According to r²SCAN, orthorhombic CuNi₂Ti in Pmmn has a ΔE_f of -0.3 eV atom⁻¹.
At the r²SCAN+rVV10 level, monoclinic Bi₂Ba₃S₇ in C2/m shows a ΔE_f of -1.5 eV atom⁻¹.